Calculated properties

At the r2SCAN meta-GGA level, Ta3Mn8In [P3m1] shows a mean Bader charge (Ta) of 0.66 e, a mean Bader charge (Mn) of -0.24 e and a mean Bader charge (In) of -0.02 e.

At the r2SCAN meta-GGA level, TbCoSn [Pnma] shows a resistivity times mean free path along worst axis of 50.7 ×10⁻¹⁶ Ω m².

According to r2SCAN meta-GGA, BaBe13 [Fm-3c] has a nearest neighbours (Be–Be) of 2.17 Å and a nearest neighbours (Ba–Be) of 3.16 Å.

According to r2SCAN meta-GGA, ZrMoMn [Imma] has an elastic constant (C44) of 49.2 GPa, an elastic constant (C55) of 64.6 GPa and an elastic constant (C66) of 57.6 GPa.

According to r2SCAN meta-GGA, Rb2Mg3O4 [C2/c] has a mean electron mass of 0.39 m_e.

According to r2SCAN meta-GGA, MgPt2Al2 [Pmmn] has an electrons per atom (filled shells, Pt 5d) of 9.2, a band centre from the Fermi level (filled shells, Pt 5d) of -4.11 eV, an electrons per atom (filled shells, Al 3p) of 2.3 and a band centre from the Fermi level (filled shells, Al 3p) of -3.85 eV.

According to r2SCAN meta-GGA, Fe2Rh [P4/mmm] has an absorption of a small sphere in water (400 to 700 nm) of 10 μm²/μm³ and an absorption of a small sphere in water (700 to 1350 nm) of 5.1 μm²/μm³.

At the r2SCAN+U+rVV10 shifted to the HSE06 gap level, CsBiCo2Br8 [R-3] shows a refractive index at 589 nm (across c) of 2.08 and a refractive index at 589 nm (along c) of 2.11.

At the r2SCAN meta-GGA level, LaPd4CuSb2 [R-3m] shows an energy of formation of -0.61 eV/atom.

At the r2SCAN+U shifted to the HSE06 gap level, Rb2MoCl2F4 [C2/m] shows a refractive index at long wavelengths of 1.64, an electronic permittivity of 2.68, a refractive index at 589 nm of 1.66, a birefringence at long wavelengths of 0.105, a birefringence at 589 nm of 0.116 and an onset of direct absorption at 1 per μm of 2.77 eV.

According to r2SCAN+rVV10 shifted to the HSE06 gap, AgBi2O3F [P21/m] has a refractive index at long wavelengths of 2.29, an electronic permittivity of 5.27, a refractive index at 589 nm of 2.41, a birefringence at long wavelengths of 0.144, a birefringence at 589 nm of 0.170 and an onset of direct absorption at 1 per μm of 2.98 eV.

At the r2SCAN+rVV10 shifted to the HSE06 gap level, PbMg2Cl6 [P-31m] shows a refractive index at 589 nm (across c) of 1.89 and a refractive index at 589 nm (along c) of 1.90.

At the r2SCAN meta-GGA level, AgPd2F6 [C2/m] shows a Curie Weiss temperature of 7.2 K.

According to r2SCAN+rVV10, KSbS3 [P21] has a calculated least direct gap with spin-orbit coupling of 1.86 eV.

According to r2SCAN+rVV10, NaBiMgCl6 [P-31c] has a hole mass (in the ab plane) of 3.5 m_e and a hole mass (along c) of 11 m_e.

According to r2SCAN meta-GGA, the 193Ir Mössbauer spectrum of La2Rh3IrAs4 [P-4m2] has an isomer shift against Ir metal (Ir) of -1.00 mm/s.

At the r2SCAN+U level, Sr5Cr5O14 [R-3m] shows a net moment of 0.00 μB/atom.

According to r2SCAN meta-GGA, HfZrInC [R3m] has a volume of 18.0 Å³/atom.

At the r2SCAN meta-GGA level, Mg4IrCu [I422] shows an elastic constant (C11) of 108 GPa, an elastic constant (C12) of 68.0 GPa, an elastic constant (C13) of 42.5 GPa, an elastic constant (C33) of 136 GPa, an elastic constant (C44) of 42.3 GPa and an elastic constant (C66) of 61.8 GPa.

According to r2SCAN+rVV10, C26H28CoN6O8 [P-1] has a magnetisation of 0.055 T.

According to r2SCAN meta-GGA, La2Ni5Si4 [Fmmm] has an electrons per atom (filled shells, La 5d) of 2.3, a band centre from the Fermi level (filled shells, La 5d) of -2.69 eV, an electrons per atom (filled shells, La 4f) of 0.2, a band centre from the Fermi level (filled shells, La 4f) of -2.06 eV, an electrons per atom (filled shells, Ni 3d) of 8.9 and a band centre from the Fermi level (filled shells, Ni 3d) of -2.33 eV.

According to r2SCAN meta-GGA, Ti4PdSi [P4/mcc] has a mean Bader charge (Ti) of 0.86 e, a mean Bader charge (Pd) of -1.62 e and a mean Bader charge (Si) of -1.83 e.

According to r2SCAN meta-GGA, W2MoNiB3 [Cmcm] has a nearest neighbours (B–B) of 1.87 Å, a nearest neighbours (Ni–B) of 2.08 Å, a nearest neighbours (W–B) of 2.30 Å and a nearest neighbours (Mo–B) of 2.35 Å.

According to HSE06 hybrid DFT, InSn2I5 [I4/mcm] has a calculated band gap of 1.83 eV.